DFT results

- As_Ga near the Al₂O₃/As-terminated In₀.₅Ga₀.₅As(001) interface, 5.4 Å toward the In₀.₅Ga₀.₅As interior from interface 2, at the lower, As-terminated (001) face of In₀.₅Ga₀.₅As against Al₂O₃, 4 As neighbour shell: TASK (remark: one site in one model; shallow levels aren't counted) stable charge state q at E_F = E_V (In₀.₅Ga₀.₅As) 1 e, thermodynamically stable charge state at E_F = E_CBM in In₀.₅Ga₀.₅As 0.00 e